[optB86b-vdW on r2SCAN geometries] ScAl [Pm-3m], dissolved Sb, rich limits set by the pure elements or spontaneous vacancies, ignoring other compounds (remark: the same calculation in r2SCAN missed its lab check; this route is in doubt): activation energy for Al-vacancy-mediated diffusion at equilibrium under Sc-rich conditions, referenced to the most stable site = 2.59 eV, equilibrium activation energy Q for diffusion via Al vacancies in the Al-rich limit, measured from its lowest-energy site = 3.54 eV